{"formula": "V₂W₃Cr", "sg": "Cmmm", "xc": "DFT-r2SCAN", "B_0 [GPa]": 274}
{"formula": "Sc5Rh4Cu", "sg": "P4/mmm", "xc": "DFT-r2SCAN", "B_0 [GPa]": 136}
{"formula": "Y₃Bi₂P", "sg": "P3̄m1", "xc": "r2SCAN+rVV10", "B_0 [GPa]": 70}
{"formula": "YRuAl₅", "sg": "P4/mmm", "xc": "DFT-r2SCAN", "B_0 [GPa]": 101}
{"formula": "CaV(BO₃)₂", "sg": "P1̄", "xc": "r2SCAN+U", "B_0 [GPa]": 133}
{"formula": "Rh7Pt5", "sg": "C2/m", "xc": "DFT-r2SCAN", "B_0 [GPa]": 279}
{"formula": "C28H24N2O2S", "sg": "C2", "xc": "r2SCAN+rVV10", "B_0 [GPa]": 12}
{"formula": "Sc₂FeAgC", "sg": "P4/mmm", "xc": "DFT-r2SCAN", "B_0 [GPa]": 118}
{"formula": "Hf3Zr3RhSb2", "sg": "P-62m", "xc": "DFT-r2SCAN", "B_0 [GPa]": 129}
{"formula": "Y2NiCu2", "sg": "C2/m", "xc": "DFT-r2SCAN", "B_0 [GPa]": 64}
{"formula": "Ba₂Au₃Al", "sg": "Pmm2", "xc": "DFT-r2SCAN", "B_0 [GPa]": 48}
{"formula": "KFeSe₂", "sg": "C2/c", "xc": "r2SCAN+rVV10", "B_0 [GPa]": 22}
{"formula": "Hf₃Rh₅", "sg": "Pbam", "xc": "DFT-r2SCAN", "B_0 [GPa]": 209}
{"formula": "Cs₂PbNb₆Cl₁₈", "sg": "R3̄", "xc": "r2SCAN+rVV10", "B_0 [GPa]": 27}
{"formula": "tetragonal Ru₂Sn₃", "xc": "DFT-r2SCAN", "B_0 [GPa]": 140}
{"formula": "CaY2Ag6", "sg": "P6/mmm", "xc": "DFT-r2SCAN", "B_0 [GPa]": 65}
{"formula": "Zr₂Ru₅SiB₂", "sg": "P4/mbm", "xc": "DFT-r2SCAN", "B_0 [GPa]": 261}
{"formula": "AgRhSe₂", "sg": "R3̄m", "xc": "DFT-r2SCAN", "B_0 [GPa]": 81}
{"formula": "Sr2CuIn8", "sg": "P4/mmm", "xc": "DFT-r2SCAN", "B_0 [GPa]": 43}
{"formula": "cubic Laves phase YAl₂", "xc": "DFT-r2SCAN", "B_0 [GPa]": 86, "experiment": "bulk modulus 80 GPa"}
{"formula": "MgRuBi", "sg": "P4/nmm", "xc": "DFT-r2SCAN", "B_0 [GPa]": 79}
{"formula": "C10H4Cl8N2Zn", "sg": "P42nm", "xc": "r2SCAN+rVV10", "B_0 [GPa]": 14}
{"formula": "GaPO₂S₂", "sg": "C2", "xc": "DFT-r2SCAN", "B_0 [GPa]": 32}
{"formula": "Ti₅NbSb₂", "sg": "P4̄m2", "xc": "DFT-r2SCAN", "B_0 [GPa]": 128}